GGA-PBE gives the (100) surface of rutile VO2 (P42/mnm) (4.5 Å film) an electron work function of 5.08 eV. In the lab, VO2 (P21/c) shows a work function of 4.81 eV.
PET-OMat-S (machine-learned potential) predicts that β-brass (CuZn) has an E_f of -0.09 eV per atom. When CuZn (Pm-3m) is measured, the formation enthalpy is -23.45 kJ/mol, or -0.1215 eV/atom (β′, 298 K).